First-principles data

We ran LAK on HfTa2C3 (space group P-3m1) (remark: doubtful) and found that its N(E) within ~0.4 eV of EF is 0.238 states/eV per atom. When LiMgN3O6 (space group R3m) is calculated with DFT-PBEsol, the shear modulus (VRH average) is 13.31 GPa, the E_Hill is 35.70 GPa, the Poisson's ratio νH in the Hill approximation is 0.341, the polycrystalline longitudinal sound velocity is 4.934 km s⁻¹ and the transverse elastic wave velocity in the polycrystal is 2.421 km s⁻¹.